At the GGA-PBEsol level, monoclinic Zn3N2 (C2/m) shows a density of states within about 0.4 eV of the Fermi level of 0.033 states/eV per atom.

According to PET-OMAD-S+D3(BJ) (machine-learned potential), cubic AlNbO4 (F-43m) (at 4 GPa) has a volume of 22.7 Å³/atom.

At the HSE12s+SOC level, tetragonal BaInAu2Zn (I-4m2) shows a volume of 24.9 Å³/atom.

According to r²SCAN, monoclinic BaCaAg2Sn2 (C2) has a mean distance from Ca to its 12 nearest neighbours of 3.455 Å.

According to PET-OMat-S (machine-learned potential), tetragonal YCuBC (P4/nmm) has a shear modulus (Hill average) of 80.00 GPa, a Young's modulus (Hill average) of 201.2 GPa, an elastic constant C11 of 239.5 GPa, an elastic constant C12 of 90.07 GPa, an elastic constant C13 of 86.35 GPa and an elastic constant C33 of 241.7 GPa.

At the GGA-PBEsol level, orthorhombic HfSn3Zr4N2 (Fmmm) (on the lattice of HfTi3Zr4N2) shows a lowest optical phonon at the zone centre (negative if imaginary) of -49.60 cm⁻¹.

According to GGA-PBEsol, orthorhombic HfZrO4 (Pmmn) (+1.5% shear strain between [010] and [100]) has a lowest optical phonon at the zone centre (negative if imaginary) of 37.40 cm⁻¹, a mean lattice thermal conductivity at 300 K of 3.378 W/(m K) and a mean lattice thermal conductivity at 300 K with a single isotope of each element of 3.382 W/(m K).

At the MACE-MPA-0 (machine-learned potential) level, HfNbCr4 (F-43m) (+1.5% biaxial strain in the (110) plane) shows a lowest optical phonon at the zone centre (negative if imaginary) of 136.7 cm⁻¹.